Simulation summary

trigonal tungsten sulfoselenide in P-3m1, No. 164, two-dimensional crystal, layer count 5
functional: PBE+D3(BJ)
cleavage energy E_cl: 0.60 J/m^2

TiNbSi4 in Amm2, neutral Si vacancy (site 3 of 4), 30-atom cell, from the pure elements
functional: PW91
remark: doubtful: it includes the strain energy of another functional's geometry
ΔE_f: 0.34 eV

Sb2SeTe2 in R3m, sheet, 3 layers
functional: PBE+D3(BJ)
cleavage energy E_cl: 0.52 J/m^2

trigonal HfSnS4 in P-3m1, No. 164, As_S (next to 3 Hf), sublattice concentration 1/16
functional: PBE+D3(BJ)
remark: doubtful
net spin magnetization integrated over the cell: 0.342 μ_B
largest atomic spin magnetic moment: 0.079 μ_B

triclinic SnGe2CSi8 in P1, No. 1
functional: r²SCAN
enthalpy of formation: 0.19 eV per atom

rhombohedral ordered Mg0.5Zn0.5O in R-3m, No. 166, (11-20) surface, 7.5 Å slab
functional: HSEsol
electron affinity: 3.55 eV

rhombohedral graphite (carbon) in R-3m, No. 166, two-dimensional crystal, layer count 5
functional: rev-vdW-DF2
⟨d_NN⟩: 1.423 Å
separation of the outermost nuclei along the surface normal: 13.27 Å
mean layer spacing: 3.318 Å

rhombohedral GaBSb2 in R3m, No. 160, (11-20) surface, 4.0 Å slab
functional: GGA-PBE
ionization potential: 5.00 eV

tetragonal MnZnS2 in P4/mmm, No. 123, Fe_Mn, sublattice concentration 1/8
functional: GGA-PBEsol
substitutional energy: 0.70 eV

monoclinic tantalum pentoxide in Cm, No. 8
functional: r²SCAN
enthalpy of formation: -3.03 eV per atom
measured: Ta2O5 (phase not stated): formation enthalpy = -3.02 eV/atom (298 K)

tetragonal ordered Al0.5In0.5N in P-4m2, No. 115
functional: GGA-PBE
largest normal-mode wavenumber at the simulation cell's Brillouin-zone center: 631.9 cm-1

TiMoS4 in P-6m2, As substituting for S (next to 3 Mo), 1 in 16
functional: LDA
remark: doubtful: it includes the strain energy of another functional's geometry
substitutional energy: 1.93 eV

orthorhombic silica in Pna2_1, No. 33, neutral Cu_i, 24-atom supercell
functional: r²SCAN
net spin magnetization integrated over the cell: 1 μ_B
largest atomic spin magnetic moment: 0.243 μ_B

trigonal NbMoS2Se2 in P3m1, No. 156, I_S (next to 3 Mo), biaxial ε_∥ = -0.8% on (0001), doping level 1/8
functional: PBE+D3(BJ)
DOS within ~0.4 eV of E_F: 0.354 states/eV per atom

tetragonal HfTaNbC3 in I4mm, No. 107, neutral Hf_Nb, 30-atom supercell
functional: GGA-PBE
DOS within ~0.4 eV of E_F: 0.299 states/eV per atom

hexagonal ReSTe in P6_3mc, No. 186
functional: PBE+rVV10L
enthalpy of formation: -0.06 eV per atom

tetragonal ThAgPO in P4/nmm, No. 129
functional: r2SCAN+SOC
DOS within ~0.4 eV of E_F: 0.015 states/eV per atom

MgHfB4 in Pmmm
functional: GGA-PBEsol
DOS within ~0.4 eV of E_F: 0.214 states/eV per atom
Hill-averaged shear modulus G_H: 189.0 GPa
VRH-averaged elastic modulus E: 434.9 GPa
ν_H: 0.150

Ti2CrN3 in P-3m1, (10-10) surface, 7.7 Å film
functional: LDA
DOS within ~0.2 eV of E_F: 0.456 states/eV per atom
spin polarization P close to the Fermi level: 13.15 %
largest atomic spin magnetic moment: 1.820 μ_B

monoclinic SnPtS4 in P2/m, No. 10, two-dimensional crystal, 1 ML
functional: SevenNet-l3i5+D3(BJ) (machine-learned potential)
cleavage energy E_cl: 0.45 J/m^2

B2 ScCu in Pm-3m, (110) surface, 4.6 Å film
functional: SevenNet-l3i5 (machine-learned potential)
γ_surf: 0.90 J/m^2

In3PAs2 in P3m1, (11-20) surface, 4.3 Å film
functional: GGA-PBE
γ_surf: 0.39 J/m^2

hexagonal germanium in P6_3/mmc, No. 194, (0001) surface, 12.0 Å slab
functional: vdW-DF2
remark: doubtful
DOS within ~0.2 eV of E_F: 0.452 states/eV per atom

tetragonal ordered Ba0.5Sr0.5ZrO3 in I-42m, No. 121, (100) surface, 11.8 Å slab
functional: rigid-ion Morse (force field)
γ_surf: 1.95 J/m^2